Calculated properties

| Crystal | Case | Functional | Remark | Common logarithm of the transition-state theory (TST) rate per bond per second in 1 molar etchant at 80 °C |
|---|---|---|---|---|
| HF-facilitated splitting of the Si–N linkage of Si(NH$_2$)$_2$F-NHSiH$_3$ (a molecular model of silicon nitride) by water in aqueous media | 3 additional explicit water molecules, 1 M etchant, associative mechanism | r²SCAN-D4/SMD//B3LYP-D4 | this method missed its lab check; the change with temperature is unreliable; ωB97M-V's Si-N barriers are far below those from measured etch rates | 7.5 |